{"compound": "MoN", "space_group": "P63/mmc", "system": "Lu substituting for Mo (site 1 of 2), 1 in 16", "method": "r²SCAN", "a-axis lattice constant [Å]": 2.863, "unit-cell parameter c [Å]": 11.43, "average bond length at the dopant site (6 nearest neighbors) [Å]": 2.284, "volume change per atom [%]": 1.534}